First-principles data

Compound; Case; Theory; Remark; Result
the reaction Al(EtCp)I2* → AlI2* + (EtCp)* on Al/Ir-terminated IrAl(110); -; harmonic transition-state theory on rev-vdW-DF2; "this method missed its lab check on barriers; further bonds break past the saddle"; 300 °C reverse rate constant per site at unit coverages, log10(k/s⁻¹) 7.6
reaction Ru(C2H5)Cp(CO)2* → Ru(C2H4)Cp(CO)2* + H* on Ru(0001); -; harmonic transition-state theory on r2SCAN+rVV10//rev-vdW-DF2; "the same calculation in rev-vdW-DF2 missed its lab check on barriers; a ligand is bound by another atom than usual; an adsorbate's ring lies on the surface, and has nearly left its metal"; 300 °C reverse rate constant per site at unit coverages, log10(k/s⁻¹) -8.1
dissociation of Zn(Me-amd)(C2H5)* into Zn(Me-amd)* and C2H5* on Co(0001); Me-amd: N,N'-dimethylacetamidinate; harmonic transition-state theory on optB88-vdW//rev-vdW-DF2; "the same calculation in rev-vdW-DF2 missed its lab check on barriers; an earlier saddle may be higher; a reactant or product has no intact minimum"; 300 °C reverse rate constant per site at unit coverages, log10(k/s⁻¹) 3.8
RhCl(CO)2_ads + AlH2_ads → Rh(CO)2_ads + AlH2Cl_ads over Rh(111); -; harmonic transition-state theory on rev-vdW-DF2; "this method missed its lab check on barriers; a bond is so stretched that an adsorbate may be little more than its pieces; a ligand is bound by another atom than usual; the barrier may be far too high, as the path may not begin at the reactant's lowest pose; only an estimate, as no saddle converged; further bonds break past the saddle"; 300 °C reverse rate constant per site at unit coverages, log10(k/s⁻¹) 0.5
the reaction SiH4* → SiH3* + H* on Co/Si-terminated CoSi(100) precovered with 1.9 (EtCp) per nm²; 1.56 nm² cell; harmonic transition-state theory on optB88-vdW//rev-vdW-DF2; "the same calculation in rev-vdW-DF2 missed its lab check on clean surfaces' barriers; the saddle has no imaginary mode on a rigid slab; the saddle is mainly another motion than the bond's breaking"; "300 °C reverse rate constant per site at unit coverages, log10(k/s⁻¹) 9.9; log10(reaction probability per collision from the gas) at 300 °C, site blocking by the layer ignored 0.0"
SiBr4(ads) → SiBr3(ads) + Br(ads) on Mo3Si(110) (Si termination, Si precoverage 11.8 nm⁻²); 1.35 nm² of surface per periodic cell; harmonic transition-state theory on r2SCAN+rVV10//rev-vdW-DF2; "the same calculation in rev-vdW-DF2 missed its lab check on clean surfaces' barriers; the surface itself rearranges; the saddle is mainly another motion than the bond's breaking"; 300 °C reverse rate constant per site at unit coverages, log10(k/s⁻¹) -3.3
reaction AlCpCl2* → AlCl2* + (Cp)* on Al-terminated NiAl(100); -; harmonic transition-state theory on rev-vdW-DF2; this method missed its lab check on barriers; "300 °C reverse rate constant per site at unit coverages, log10(k/s⁻¹) 8.2; log10 of the reactive sticking coefficient at 300 °C 0.0"
reaction Mo((CH3)3CN)(N(CH3)2)2* → Mo((CH3)3CN)(N(CH3)2)* + N(CH3)2* on Si-terminated Mo5Si3(110); -; harmonic transition-state theory on r2SCAN+rVV10//rev-vdW-DF2; "the same calculation in rev-vdW-DF2 missed its lab check on barriers; a ligand is bound by another atom than usual; the barrier may be too low, as DFT didn't follow the whole path"; 300 °C reverse rate constant per site at unit coverages, log10(k/s⁻¹) 0.4
decomposition of surface-bound SiHCl3 to surface-bound SiHCl2 and Cl on Si-terminated IrSi(011) (b < a < c) bearing an Ir precoverage of 19.1 per nm²; 1.57 nm² of surface per periodic cell; harmonic transition-state theory on optB88-vdW//rev-vdW-DF2; "the same calculation in rev-vdW-DF2 missed its lab check on clean surfaces' barriers; an adsorbed state may be short-lived; the surface itself rearranges; the saddle is mainly another motion than the bond's breaking"; 300 °C reverse rate constant per site at unit coverages, log10(k/s⁻¹) -4.1
TaI* dissociation to Ta* + I* on Si-precovered (15.7 nm⁻²) Si-terminated TaSi2(10-12); 1.53 nm² of surface per periodic cell; harmonic transition-state theory on optB88-vdW//rev-vdW-DF2; "the same calculation in rev-vdW-DF2 missed its lab check on clean surfaces' barriers; the surface itself rearranges; the layer rearranges into a lower form than its reference; an adsorbed state may be short-lived; counts from the reactant's rearranged layer; the top may be too high, as its layer is in a higher form than the reactant's; the layer is metastable"; 300 °C reverse rate constant per site at unit coverages, log10(k/s⁻¹) 9.0
reaction IrCp(CO)* → Ir(Cp)* + CO* on Ir(100); -; harmonic transition-state theory on r2SCAN+rVV10//rev-vdW-DF2; "the same calculation in rev-vdW-DF2 missed its lab check on barriers; an earlier saddle may be higher"; 300 °C reverse rate constant per site at unit coverages, log10(k/s⁻¹) 4.7
elementary step Cu(cyclo[CCHCHCHCH])(ads) → Cu(ads) + cyclo[CCHCHCHCH](ads) on the Cu(111) surface; -; harmonic transition-state theory on RPBE//rev-vdW-DF2; -; 300 °C reverse rate constant per site at unit coverages, log10(k/s⁻¹) 11.5